Calculated properties

According to r2SCAN+rVV10, neutral Va_Bi (site 2 of 4) in trigonal Bi4Sb2SeTe8 in P3m1, No. 156 (45-atom cell, from the pure elements) (remark: doubtful: it includes the strain energy of another functional's geometry) has a defect formation enthalpy ΔHf of 2.44 eV.

According to r2SCAN+SOC, a neutral C interstitial in CaScSe2 in P4/nmm (32-atom cell, from the pure elements) (remark: doubtful: it includes the strain energy of another functional's geometry) has a defect formation enthalpy ΔHf of 2.08 eV.

According to DFT (PBEsol), a neutral Pt-on-P antisite in K4PtP2 in R-3m (28-atom cell, from the pure elements) has a defect formation enthalpy ΔHf of 1.97 eV.

According to WC, neutral Va_Nb in monoclinic Sr2CaNbO6 in P2_1/c, No. 14 (40-atom cell, from the pure elements) (remark: doubtful: it includes the strain energy of another functional's geometry) has a defect formation enthalpy ΔHf of 11.14 eV.

At the PET-OMat-S (machine-learned potential) level, neutral Va_Tl (4-fold site) in monoclinic Tl2CuAsO4 in P2_1, No. 4 (32-atom cell, from the pure elements) (remark: doubtful: it relaxed to a cell whose proportions differ from the given one's by over 8%) shows a defect formation enthalpy ΔHf of 1.49 eV.

According to r2SCAN meta-GGA, neutral Va_Cu in rhombohedral Nb2Co3Cu in R-3m, No. 166 (24-atom cell, from the pure elements) (remark: doubtful: the cells may be in different spin or electronic states, so their differences needn't come from the stated change) has a defect formation enthalpy ΔHf of -0.50 eV.

At the HSE06 hybrid DFT level, neutral He_i in orthorhombic ZnV2O6 in Amm2, No. 38 (36-atom cell, from the pure elements) (remark: doubtful: it includes the strain energy of another functional's geometry) shows a defect formation enthalpy ΔHf of 0.11 eV.

At the r2SCAN+rVV10 level, neutral Zn_Ni in monoclinic YNi4Zn8 in C2/m, No. 12 (26-atom cell, from the pure elements) (remark: doubtful: it includes the strain energy of another functional's geometry) shows a defect formation enthalpy ΔHf of 0.19 eV.

According to DFT-LDA, neutral Va_Ba (site 1 of 2) in trigonal NaBa3Ta2O9 in P-3m1, No. 164 (30-atom cell, from the pure elements) (remark: doubtful: it includes the strain energy of another functional's geometry) has a defect formation enthalpy ΔHf of 9.37 eV.

At the SevenNet-0 (machine-learned potential) level, neutral Ru_i in trigonal KRuTeO6 in P312, No. 149 (27-atom cell, from the pure elements) (remark: not the ground state) shows a defect formation enthalpy ΔHf of -0.39 eV.

At the LAK level, a neutral Ba vacancy in BaSn2Te3 in Pmc21 (24-atom cell, from the pure elements) (remark: doubtful: it includes the strain energy of another functional's geometry) shows a defect formation enthalpy ΔHf of 4.17 eV.

At the r2SCAN meta-GGA level, a neutral Ga vacancy (site 5 of 5) in Ga5N4As in R3m (30-atom cell, from the pure elements) (remark: doubtful) shows a defect formation enthalpy ΔHf of 3.82 eV.

According to DFT (PBEsol), neutral Pt_Rh in tetragonal Rh4Pt in I4/m, No. 87 (30-atom cell, Pt-rich) has a defect formation enthalpy ΔHf of -0.03 eV.

At the r2SCAN meta-GGA level, neutral Va_La in tetragonal MgLa2Pd3As4 in P-4m2, No. 115 (40-atom cell, from the pure elements) shows a defect formation enthalpy ΔHf of 3.87 eV.

According to DFT-LDA, neutral B_Al in tetragonal Nb4AlB in P4/mcc, No. 124 (24-atom cell, from the pure elements) (remark: doubtful: it includes the strain energy of another functional's geometry) has a defect formation enthalpy ΔHf of 0.75 eV.

According to r2SCAN+SOC, neutral Va_Cs in monoclinic CsBeBr3 in C2/m, No. 12 (40-atom cell, from the pure elements) (remark: doubtful: it includes the strain energy of another functional's geometry) has a defect formation enthalpy ΔHf of 5.53 eV.

At the HSE06 hybrid DFT level, neutral Ga_Sb in trigonal RbGaSbH in P3m1, No. 156 (36-atom cell, from the pure elements) (remark: doubtful: it includes the strain energy of another functional's geometry) shows a defect formation enthalpy ΔHf of 1.60 eV.

According to r2SCAN+SOC, neutral Va_Cu (site 3 of 5) in monoclinic PtCu5 in Cm, No. 8 (36-atom cell, Cu-rich) (remark: doubtful: it includes the strain energy of another functional's geometry) has a defect formation enthalpy ΔHf of 1.13 eV.

According to DFT (PBEsol), neutral Mg_Sr in rhombohedral SrMg2Ag2Sn2 in R-3m, No. 166 (28-atom cell, from the pure elements) has a defect formation enthalpy ΔHf of 2.12 eV.

At the PET-OMat-S (machine-learned potential) level, neutral Zn_Cd (next to 4 Se) in trigonal CdZnSSe in P3m1, No. 156 (48-atom cell, from the pure elements) shows a defect formation enthalpy ΔHf of -0.34 eV.

At the DFT (PBEsol) level, neutral Va_F (site 1 of 2) in tetragonal AgCu2BiF8 in I-4, No. 82 (24-atom cell, from the pure elements) shows a defect formation enthalpy ΔHf of 2.22 eV.

At the r2SCAN+rVV10 level, neutral O_i in tetragonal VNi14Ge in P4/mmm, No. 123 (32-atom cell, from the pure elements) (remark: doubtful: it includes the strain energy of another functional's geometry) shows a defect formation enthalpy ΔHf of -0.02 eV.

According to DFT-LDA, a neutral Br vacancy (4-fold site) in KBr3 in R-3m (32-atom cell, Br-rich) (remark: doubtful: it includes the strain energy of another functional's geometry) has a defect formation enthalpy ΔHf of 2.18 eV.

According to SevenNet-0 (machine-learned potential), a neutral Te vacancy (6-fold site) in ScAgTe2 in R3m (28-atom cell, from the pure elements) has a defect formation enthalpy ΔHf of 2.00 eV.

According to optB88-vdW, neutral Zr_Pd in orthorhombic ZrPdSb in Pnma, No. 62 (24-atom cell, from the pure elements) (remark: doubtful: it includes the strain energy of another functional's geometry) has a defect formation enthalpy ΔHf of 1.23 eV.

At the DFT (PBEsol) level, neutral Li_i in defect wurtzite HC2N3 (72-atom cell, from the pure elements) shows a defect formation enthalpy ΔHf of 2.91 eV.

According to vdW-DF3-opt1, neutral Va_Pt (site 1 of 4) in tetragonal Pt9Cu2In in P4/mmm, No. 123 (24-atom cell, from the pure elements) (remark: doubtful: it includes the strain energy of another functional's geometry) has a defect formation enthalpy ΔHf of 0.99 eV.

At the PET-MAD-S 1.6 (machine-learned potential) level, a neutral N-on-C antisite in Nb2CN in P-6m2 (32-atom cell, from the pure elements) shows a defect formation enthalpy ΔHf of -1.36 eV.

According to r2SCAN meta-GGA, neutral Va_Si in tetragonal LuFe2Si2 in I4/mmm, No. 139 (25-atom cell, from the pure elements) (remark: doubtful) has a defect formation enthalpy ΔHf of 1.84 eV.

At the DFT (PBEsol) level, neutral Va_Br (site 2 of 2) in rhombohedral NaLiSn2Br6 in R3, No. 146 (30-atom cell, from the pure elements) shows a defect formation enthalpy ΔHf of 2.91 eV.

At the r2SCAN meta-GGA level, neutral Br_Li in trigonal Li2PdBr6 in P-31m, No. 162 (27-atom cell, from the pure elements) (remark: doubtful: it includes the strain energy of another functional's geometry) shows a defect formation enthalpy ΔHf of 5.81 eV.

According to N12, neutral Va_Ge in triclinic CsGeBrI2 in P1, No. 1 (30-atom cell, from the pure elements) (remark: doubtful: it includes the strain energy of another functional's geometry) has a defect formation enthalpy ΔHf of 0.94 eV.